First-principles data

## N dangling bond (backed by three Ga) near the interface of HfO₂ on GaN(0001), 1.1 Å into the GaN from interface 2, the N face, (000-1), of GaN against HfO2, total charge +1, reaction: N-H + H on an anion → bare N + H2
HSE06 results
remark: one path at one site in one model; the bonds that change differ from those named; may include a change elsewhere in the stack; more than one step, with one saddle converged; a lower spin state wasn't relaxed; not checked against measurements
E(TS) − E(neutral DB) − E(H₂, gas) − E(hole at GaN VBM): 1.09 eV